DFT results

| formula | space group | functional | result |
|---|---|---|---|
| Na2SrNpCl8 | P2/m | r²SCAN+rVV10 shifted to the HSE06 gap | index of refraction at 38° to the a-axis for a wavelength of 589 nm 1.71; refractive index along the b axis at 589 nm 1.74; n (λ = 589 nm, E at 39° to c) 1.75 |
| tetragonal YSc5Ag4 | P4/mmm, tetragonal | DFT-r2SCAN | bare conduction-electron plasma energy Ep 3.51 eV; smallest principal Drude plasma energy ħω_p 1.45 eV; energy of the lowest-lying plasmon 11.35 eV; localized surface plasmon resonance quality factor −ε1/ε2 at 633 nm 0.31; solar energy absorption of an opaque layer 42 %; visible light transmittance of a 10 nm film 42 % |
| orthorhombic CuInSb2S5 | Cmc2_1, orthorhombic | DFT-r2SCAN | calculated energy gap 0.73 eV |
| Sc2TiAl3 | P63/mmc | DFT-r2SCAN | Vzz at the Sc nucleus 3.08 ×10²¹ V/m²; Sc quadrupolar asymmetry parameter ηQ 0.01; absolute value of eQV_zz/h at the scandium nucleus 16.4 MHz; highest pure quadrupole resonance frequency of scandium 3.52 MHz; Vzz at the Ti nucleus 1.83 ×10²¹ V/m²; Ti quadrupolar asymmetry parameter ηQ 0.04 |